Simulation summary

Crystal & Symmetry & System & Functional & Remark & Result \\
\hline
Mo$_2$Se$_6$W & No. 187 & +1.5% (0001) biaxial strain & rev-vdW-DF2 & - & theoretical band gap 0.85 eV \\
CoCrMn$_{14}$ & No. 123 & at p = 4 GPa & DFT (r2SCAN) & - & lattice constant a 4.903 Å; lattice constant c 6.888 Å; density 8.827 g/cm³; mean distance to the nearest neighbour 2.434 Å; shortest distance from Cr to its first shell of neighbours 2.451 Å; longest distance from Cr to its first shell of neighbours 2.461 Å \\
HfIr$_6$Ta & No. 225 & - & RPA@r2SCAN & - & formation energy -0.81 eV per atom \\
filled skutterudite As$_{12}$LaOs$_4$ & - & at p = 6 GPa & DFT (LDA) & - & density of states within about 0.4 eV of the Fermi level 0.563 states/eV per atom \\
Pt$_5$Ru$_3$ & No. 65 & - & PET-OMat-S (machine-learned potential) & - & shear modulus (Hill average) 113.5 GPa; Young's modulus (Hill average) 297.0 GPa; Poisson's ratio (Hill average) 0.308; longitudinal speed of sound in a polycrystal 4.792 km/s; transverse speed of sound in a polycrystal 2.522 km/s; elastic Debye temperature 341.4 K \\
AgNaO$_4$PTl & No. 82 & - & MACE-MPA-0 (machine-learned potential) & without LO-TO splitting & highest zone-center phonon frequency 898 cm⁻¹ \\
MoSbZr$_2$ & No. 123 & - & PET-OMat-S (machine-learned potential) & without LO-TO splitting & highest zone-center phonon frequency 219 cm⁻¹ \\
AsFe$_3$ & No. 223 & - & PBEsol+SOC & - & net magnetic moment 1.68 μB per atom \\